Calculated properties

1. Si(100)-(2×1), with one H on each dimer atom, reaction Si-H* + NiCp2 → Si-Ni(C5H5)* + CpH (NiCp2 = bis(cyclopentadienyl)nickel), 1.18 nm² cell: r²SCAN+rVV10 (remark: this method missed its lab check on barriers; a spin crossing wasn't calculated; its electronic state is in doubt) activation barrier relative to the adsorbed state 0.78 eV, E_TS relative to the separated reactants 0.29 eV